DFT results

crystal & space group & system & method & remark & highest Γ-point phonon frequency [cm-1] \\
\hline
SnSiC2 & P3m1 & - & MACE-MPA-0 (machine-learned potential) & without LO-TO splitting & 791 \\
CaHgAsI & Pmm2 & - & DFT-PBEsol & without LO-TO splitting & 235 \\
ZrHfSe4 & I-4m2, No. 119 & +3% uniaxial deformation along [001] & DFT-PBEsol & without LO-TO splitting & 209 \\
Mg2HgS2Se & P3m1, No. 156 & - & DFT-PBEsol & without LO-TO splitting & 361 \\